- Al3 Cs2 F12 Li1 in R-3m, Ba dopant on a Cs site (Ba_Cs), at the allowed chemical potentials that minimize its formation energy: r²SCAN with HSE06 band edges formation energy with Fermi level at valence band top (charge +1) -5.76 eV, formation energy with Fermi level at valence band top (charge 0) 2.89 eV